Computed values

HfVSe4 (space group P21/m, No. 11) was studied in PBEsol+DMFT, where its theoretical bandgap equals 0.0 eV. Within evGW0@r2SCAN, a free-standing 2D crystal of HfPt2S6 (space group R-3, No. 148) (2L) is found to have a theoretical bandgap of 2.9 eV. the (100) φ-AgIn2 surface (13.6 Å thin film) was studied in BEEF-vdW, where its theoretical bandgap equals 0.0 eV. Measurements on bulk AgIn2 (C16, I4/mcm) find a band gap of 0 eV (a metal, no gap). the (110) InGaAsSb surface (space group P4mm, No. 99) (16.1 Å thin film) was studied in DFT (PBEsol), where its theoretical bandgap equals 0.0 eV. The (110) surface of Hf2Zn2Ga (space group Cmmm) (12.0 Å film) was studied in r2SCAN+SOC, where its theoretical bandgap equals 0.0 eV. Within hybrid DFT (HSE06), the (100) V3PtN surface (space group C2/m, No. 12) (8.8 Å thin film) is found to have a theoretical bandgap of 0.0 eV. the (010) KLi2Sb surface (space group Pmmn, No. 59) (14.0 Å thin film) was studied in DFT (r2SCAN), where its theoretical bandgap equals 1.4 eV. the (100) SrMg4 surface (space group I4/m, No. 87) (10.8 Å thin film) was studied in vdW-DF-cx, where its theoretical bandgap equals 0.0 eV. the (010) Hf3Pt2PdZnIn2 surface (space group Amm2, No. 38) (6.4 Å thin film) was studied in HSE03, where its theoretical bandgap equals 0.0 eV. NaHClBr (space group Cm) was studied in GW (G₀W₀@r2SCAN), where its theoretical bandgap equals 7.4 eV. The (100) surface of LuFe4Ge2 (space group P42/mnm) (3.5 Å film) was studied in HSE12, where its theoretical bandgap equals 0.0 eV. Within hybrid DFT (HSE06), the (100) surface of YScTe (space group P4/nmm) (10.5 Å film) is found to have a theoretical bandgap of 0.0 eV.